Simulation summary

amorphous WO3 with 4.1 OH/nm² (model of the native oxide on W), reaction C6H11O* + H2 → C6H12O + H* at a full inhibitor layer of 3-hexyne (bound by hexyne + H* → C6H11*; 2.7 per nm²), 1.46 nm² cell; r2SCAN+rVV10 (remark: one patch of a glass that a learned potential made); length of the new H-W bond in the product 1.73 angstrom